formula; symmetry; system; method; remark; result; experimental value
germanium (dopant: gallium, concentration: 10^19.5 atoms/cm³, growth temperature: 900 °C); -; -; VASP (PBEsol with hybrid band edges); in holes, at the solubility limit; log10 of the doping limit in cm⁻³ 20.67; -
CdIBr; P-3m1; (0001) surface; r2SCAN+rVV10; -; specific surface energy 0.1 J/m^2; -
Zr12P13Se11; Pmm2; spin polarisation off; r2SCAN+rVV10; -; "mass per unit volume 5.68 g/cc; E_coh per atom 5.40 eV per atom; DOS at E_F 0.231 per eV per atom"; -
LaRh; Cmcm; -; DFT-r2SCAN; -; "mass per unit volume 8.50 g/cc; decomposition energy (negative if stable) 43 meV per atom; E_coh per atom 5.45 eV per atom; DOS at E_F 0.34 per eV per atom"; -
BaInSiH(0001) surface; R-3m; -; r2SCAN+rVV10; -; workfunction 2.6 eV; -
NaSr8N4I5; P-3m1; -; r2SCAN+rVV10; -; E_form -1.4 eV per atom; -
xenotime-type LuPO4; -; -; DFT-r2SCAN; -; "mass per unit volume 6.52 g/cc; decomposition energy (negative if stable) -177 meV per atom; E_coh per atom 6.44 eV per atom"; density 6.53 g/cm³
YPaRu2; Fm-3m; (110) surface; DFT-r2SCAN; -; workfunction 3.4 eV; -